Simulation summary

compound & space group & theory & surface energy γ [J/m2] \\
\hline
AsSbSe$_3$(10$\bar{1}$1) surface & P3$_1$ & r2SCAN+rVV10 & 0.33 \\